Computed values

PET-MAD, by classical dynamics predicts that Ca2OsAl3 [P63/mmc] (temperature: 1500) has a mean linear thermal expansion coefficient from 300 to 1500 K by molecular dynamics with a universal interatomic potential of 16.4 ×10⁻⁶ K⁻¹.